First-principles data

N3 V1 Zr2 (C2/m, #12), biaxially strained by +2% in the (001) plane
functional: MACE-MPA-0 (machine-learned potential)
energy relative to the unstrained cell: 11.96 meV/atom
mean in-plane stress, positive in tension: 8.052 GPa

Co3 Ge2 Si1 Ti3 (P-62m, #189), biaxially strained by -4.5% in the (0001) plane
functional: MACE-MPA-0 (machine-learned potential)
energy relative to the unstrained cell: 35.45 meV/atom
mean in-plane stress, positive in tension: -10.82 GPa

wurtzite CuI (P6$_3$mc, #186), under uniaxial strain of +3% in the [0001] direction, other dimensions fixed
functional: AM05
energy relative to the unstrained cell: 4.954 meV/atom

Hf3 S1 Se5, 2D slab, in-plane ε$_{xx}$ = ε$_{yy}$ = +1.6%
functional: SevenNet-l3i5+D3(BJ) (machine-learned potential)
energy relative to the unstrained cell: 4.904 meV/atom
mean in-plane stress, positive in tension: 1.198 N/m

ordered W$_{0.75}$Mo$_{0.25}$SeTe (Pm, #6), strained +2.4% in shear between [001] and [010]
functional: r2SCAN+rVV10
energy relative to the unstrained cell: 0.604 meV/atom
shear stress: 0.328 GPa

ordered Cd$_{0.5}$Hg$_{0.5}$S (R3m, #160), biaxially strained by -2.4% in the (0001) plane
functional: r2SCAN meta-GGA
energy relative to the unstrained cell: 9.092 meV/atom
mean in-plane stress, positive in tension: -2.272 GPa

Al2 As3 Ga1 (P3m1, #156), biaxially strained by +1.2% in the (0001) plane
functional: DFT (PBE)
energy relative to the unstrained cell: 3.093 meV/atom
mean in-plane stress, positive in tension: 1.726 GPa

Bi1 Sb5 Te6 (P3m1, #156), under uniaxial strain of +1% in the [11-20] direction, other dimensions fixed
functional: PBE+D3(BJ)
energy relative to the unstrained cell: 0.821 meV/atom
uniaxial stress, positive in tension: 0.837 GPa

Mo1 N2 Zr1 (P-3m1, #164), biaxially strained by -4.5% in the (0001) plane, cell otherwise fixed
functional: PET-OMAD-S (machine-learned potential)
energy relative to the unstrained cell: 90.79 meV/atom
mean in-plane stress, positive in tension: -33.86 GPa

Cd2 Ge1 O6 Ti1 (R3, #146), biaxially strained by +2% in the (0001) plane, cell otherwise fixed
functional: DFT (PBE)
energy relative to the unstrained cell: 11.24 meV/atom
mean in-plane stress, positive in tension: 7.432 GPa

rutile SnO$_2$, biaxially strained by +2% in the (110) plane
functional: r2SCAN+SOC
energy relative to the unstrained cell: 15.57 meV/atom
mean in-plane stress, positive in tension: 9.892 GPa

Hf2 O8 Sc1 Ta1 (I-4, #82), biaxially strained by +1% in the (001) plane
functional: PET-OMat-S (machine-learned potential)
energy relative to the unstrained cell: 3.061 meV/atom
mean in-plane stress, positive in tension: 4.321 GPa